Benchmark for Co4Zr4Ge7 (I4/mmm)

### Lattice constant c
| source | value | notes |
|---|---|---|
| DFT (PBE) | 5.245 Å | calculated |
| lab | 5.229 Å | V-phase |

### Lattice constant a
| source | value | notes |
|---|---|---|
| DFT (PBE) | 13.27 Å | calculated |
| lab | 13.228 Å | V-phase |